cubic ZrO2 in Fm-3m, Zr 3d core level, reference: zirconium, in space group 194; r2SCAN meta-GGA; E_B referred to the valence-band maximum (VBM) 180.20 eV; core-level ΔE_b 1.40 eV; core-level shift in the initial-state approximation -0.62 eV; final-state screening contribution to the chemical shift 2.02 eV
YAuGeS3 in Pnma; r2SCAN meta-GGA; F_vib(50 K) 30 meV/atom; F_vib(100 K) 25 meV/atom; F_vib(200 K) 3 meV/atom; F_vib(298 K) -30 meV/atom; F_vib(600 K) -173 meV/atom; F_vib(1000 K) -423 meV/atom
PaCrSr2S6 in P2_1/c, monoclinic, at 300 K; r2SCAN meta-GGA; a-axis phonon thermal conductivity κ_ph 2.1 W/(m K); lattice thermal conductivity along the b axis 2.4 W/(m K); lattice thermal conductivity κ_l in the c direction 2.4 W/(m K)
Cd2As3I in C2/c, monoclinic, conduction electrons; HSE06 + spin-orbit coupling; thermoelectric power at 300 K and a carrier density of 1e+18 cm⁻³ -394 μV K⁻¹; thermoelectric power at 300 K and a carrier density of 1e+19 cm⁻³ -205 μV K⁻¹; thermoelectric power at 300 K and a carrier density of 1e+20 cm⁻³ -71 μV K⁻¹; thermoelectric power at 300 K and a carrier density of 1e+21 cm⁻³ -24 μV K⁻¹